Task: estimate the transition-state theory on rev-vdW-DF2//r2SCAN+rVV10 result for tricarbonyl(trimethylenemethane)ruthenium adsorbed on a full inhibitor layer of benzoic acid (bound by PhCOOH + OH* → C7H5O2* + H2O; 0.7 per nm²) on methylated amorphous SiO2 (a model of SiOCH), with 2.8 Si-CH3 and 1.4 OH per nm² (1.45 nm² cell) (remark: not checked against measurements; one patch of a glass that a learned potential made; the slab may have a lower form; with estimated vibrations).
Answer: log10 of the rate constant of molecular desorption in s⁻¹ (150 °C) 12.4

Q: What does transition-state theory on r2SCAN+rVV10 give for tetrakis(dimethylamido)zirconium adsorbed on a full inhibitor layer of butanethiol (bound by BuSH → C4H9S* + ½ H2; 6.1 per nm²), less one molecule per cell, on clean Cu(111) (1.48 nm² cell) (remark: not checked against measurements; with estimated vibrations)?
A: The log10 of the rate constant of molecular desorption in s⁻¹ (150 °C) is 12.1.

Task: estimate the transition-state theory on optB88-vdW//r2SCAN+rVV10 result for tetrakis(tert-butoxo)hafnium adsorbed on a full inhibitor layer of 3-hexyne (bound by hexyne → C6H9* + ½ H2; 3.2 per nm²), less one molecule per cell, on clean Ru(0001) (1.57 nm² cell) (remark: not checked against measurements; with estimated vibrations).
Answer: log10 of the rate constant of molecular desorption in s⁻¹ (150 °C) 8.8, log10 of the rate constant of molecular desorption in s⁻¹ (250 °C) 11.1 and log10 of the rate constant of molecular desorption in s⁻¹ (350 °C) 12.6